Mn diffusion along the Σ13 (431)[-111] symmetric tilt grain boundary in fcc Cu by DFT (PBEsol) (remark: the same calculation in r2SCAN missed its lab check) => energy of the substitutional Mn above the most stable state of Mn there 0.00 eV, energy of the pair of substitutional Mn and a vacancy on Cu sites above the most stable state of Mn there 0.18 eV, energy of the Mn interstitial or interstitialcy above the most stable state of Mn there 0.22 eV